* rhombohedral ScSiTe3 (space group R-3, no. 148): HSE06+D3 magnetic moment per atom 0.00 μB per atom
* triclinic PbBi2O4 (space group P-1, no. 2): r2SCAN+rVV10 magnetic moment per atom 0.00 μB per atom
* HfPt2Zn (space group Fm-3m): r²SCAN magnetic moment per atom 0.00 μB per atom
* monoclinic BaPbTiO4 (space group P2_1, no. 4): r²SCAN magnetic moment per atom 0.00 μB per atom
* trigonal Li3Sc3Ni2Sn3 (space group P3m1, no. 156): r²SCAN magnetic moment per atom 0.00 μB per atom
* hexagonal KTl2 (space group P6/mmm, no. 191): r²SCAN magnetic moment per atom 0.00 μB per atom
* rhombohedral K2TlRhF6 (space group R3, no. 146): r²SCAN magnetic moment per atom 0.00 μB per atom
* cubic KHgF3 (space group Pm-3m, no. 221): r²SCAN magnetic moment per atom 0.00 μB per atom
* LiMnTiBr6 (space group P-1): r2SCAN+U+rVV10 (remark: the magnetic order is undecided) magnetic moment per atom 0.67 μB per atom
* orthorhombic KAg3Te3 (space group Fmmm, no. 69): r2SCAN+rVV10 magnetic moment per atom 0.00 μB per atom
* monoclinic Si(NH3)H4 (space group Cm, no. 8): r2SCAN+rVV10 magnetic moment per atom 0.00 μB per atom
* orthorhombic PbNiO3 (space group Pnma, no. 62): r2SCAN+U magnetic moment per atom 0.00 μB per atom